HSEsol gives Mg<sub>2</sub>YSi<sub>2</sub> in P4/mmm, no. 123 (-1.6% biaxial strain in the (001) plane) a density of states N(E) averaged over approximately E<sub>F</sub> ± 0.2 eV of 0.254 states/eV per atom, an energy relative to the unstrained structure of 6.199 meV/atom and an average in-plane stress (σ<sub>xx</sub> + σ<sub>yy</sub>)/2 (tensile > 0) of -3.098 GPa. rVV10 predicts that CdZn<sub>2</sub>As<sub>2</sub> in R-3m, no. 166 has a density of states N(E) averaged over approximately E<sub>F</sub> ± 0.2 eV of 0.342 states/eV per atom.